Computed values

Compound  Space group  Functional  Remark  E_f [eV/atom]  experiment
Mg3Cd2BeS3Te3  Cm  PET-OMat-S+D3(BJ) (machine-learned potential)  -  -0.80  -
Cs2Tl3I5  C2/m  DFT-r2SCAN  -  -1.26  -
Cu4Zn2Sn2SeS3Te4  Cm  PET-MAD-S 1.6 (machine-learned potential)  -  -0.39  -
Na8Mo2N4S3O  P1  DFT-PBEsol  -  -0.81  -
BaCaRh6Ge4  P6/mmm  DFT-r2SCAN  -  -0.71  -
Hf3Ti4N7  R3m  MACE-MPA-0 (machine-learned potential)  -  -1.78  -
Pt5Ag4  I4/mmm  SG4  doubtful: it includes the strain energy of another functional's geometry  0.04  -
VTe2H  R3m  rVV10  -  -0.19  -
Al6PAs5  C2  DFT (LDA)  doubtful: it includes the strain energy of another functional's geometry  -0.49  -
VN  I4_1md  DFT-r2SCAN  -  -1.33  VN (B1, Fm-3m): formation enthalpy -217.3 kJ/mol
PdTa2S4TeSe  Cm  MS1  doubtful: it includes the strain energy of another functional's geometry  -0.74  -
normal spinel Mg2SnO4  Fd-3m  DFT-PBEsol  -  -2.35  -